Computed values

Task: estimate the transition-state theory on optB88-vdW//r2SCAN+rVV10 result for bis(ethylcyclopentadienyl)ruthenium adsorbed on hydroxylated monoclinic HfO2(-111), with 2.3 terminal OH and 2.3 bridging OH per nm² (1.31 nm² cell) (remark: not checked against measurements).
Answer: Arrhenius Ea for molecular desorption at 250 °C 1.06 eV, 150 °C rate constant for desorption as the intact molecule, as log10(k/s⁻¹) 5.2, 250 °C rate constant for desorption as the intact molecule, as log10(k/s⁻¹) 7.6, 350 °C rate constant for desorption as the intact molecule, as log10(k/s⁻¹) 9.2 and 450 °C rate constant for desorption as the intact molecule, as log10(k/s⁻¹) 10.4